Calculated properties

HfO2 (Pca21), Y on Hf's site, charge 0, spin 1/2, about C1 symmetry, nucleus: Y with 7 O at 2.15 to 2.43 Å, part of the defect, 4.67 Å from the atom with the most spin by r²SCAN on HSE06 geometries (remark: a lower, rearranged state exists; the defect's images may have set the spin's place; the electron may be partly the host's own; the isotropic part lacks core polarization) => ⁸⁹Y isotropic hyperfine coupling constant -2.27 MHz, A_dip(⁸⁹Y) (A∥ = A_iso + 2A_dip) -1.77 MHz
initially clean α-Al2O3(1-102) surface after adsorption of 6.6 HF molecules per nm², 1.22 nm² surface cell by r²SCAN+rVV10 (remark: from a provisional projection) => mean ICOHP in the starting surface of the oxygen–aluminum back bonds that remain intact, surface O subsequently bonded to 1 added H -5.51 eV, bond-averaged ICOHP for intact back bonds from surface O with 1 added H to neighboring Al, after modification -4.05 eV
aq. reaction producing GeH(ONH2)(SiH3)2 + SiH4 from NH2OH + GeH(SiH3)3, 1 mol dm⁻³ in pure water, undissociated forms, no explicit solvent by LC-ωPBE-D3(BJ)/SMD//B3LYP-D4 (remark: checked against only a few measurements) => ΔG of reaction (25 °C) 22.0 kJ/mol
SiH4 adsorbed on Si-terminated TaSi2(10-12) precovered with 6.5 I per nm², 1.53 nm² cell by r²SCAN+rVV10//rev-vdW-DF2 (remark: the same calculation in rev-vdW-DF2 missed its lab check on clean surfaces; the surface itself rearranges; an adsorbed state may be short-lived; the search may have missed a lower arrangement of the layer) => chemisorption or physisorption energy (negative if bound) -0.26 eV
amorphous oxide with a metal composition of In:Ga:Zn = 1:3:2, O atom (bonded to 2 Ga and 1 Zn at 1.86 to 1.99 Å), undefected host, quenched structure no. 6 by HSE06 on r²SCAN geometries (remark: such values missed their lab check; a learned potential made the glass) => NQCC C_Q for ¹⁷O 4.87 MHz
a single Fe adatom on Ru(0001) by r²SCAN+rVV10 => shortest distance to an Ru atom at the most stable adsorption site 2.42 Å, height above the topmost atom of the clean surface at the most stable adsorption site 1.81 Å, QTAIM (Bader) charge at the minimum-energy site 0.40 e, abs(μ_spin) on the adatom (Hirshfeld, lowest site) 3.42 μ_B, ΔE(hcp − fcc) -0.179 eV
the reaction Si3H8* → SiH3SiHSiH3* + H* on Si-terminated Mo3Si(110) precovered with 3.7 PF3 per nm², 1.35 nm² cell by RPBE//rev-vdW-DF2 (remark: the layer rearranges into a higher form than its reference, and a lower one may exist; the barrier may be too high, as the path starts above the reactants' lowest state) => reverse activation barrier from the separately adsorbed products 1.19 eV
F_O in amorphous Ga-Zn oxide (Ga:Zn = 1:2), oxygen site, original nearest neighbors: Ga 1.92 Å, Zn 1.96 Å, Zn 1.99 Å, Zn 2.09 Å by r²SCAN (remark: a learned potential made the glass; not checked against measurements; one site in one model; includes a lasting rearrangement of the glass) => Fermi level, counted upwards from the conduction band minimum, at which the ion takes two electrons and parts into a neutral O vacancy and a distant ion (charge +1) 0.12 eV